Computed values

Calculations on Mg on Ga's site in CuGa3As2Se2 (P-4m2) (site 2f at 0.5 0.5 0.25, in the growth that favours it most) with r2SCAN with HSE06 band edges yield a formation energy with the Fermi level at midgap of 0.70 eV.